Calculated properties

Task: estimate the r²SCAN result for Pd substituting for Ti in rock-salt TiN (space group Fm-3m) (12.5% Pd).
Answer: density of electronic states g(E) within roughly 0.4 eV on either side of the Fermi level 0.519 states/eV per atom

Q: What does BLYP give for a tin dopant on a tungsten site (Sn(W)) in D019 WIr₃ (substitution level 1/6)?
A: The density of electronic states g(E) within roughly 0.4 eV on either side of the Fermi level is 0.509 states/eV per atom.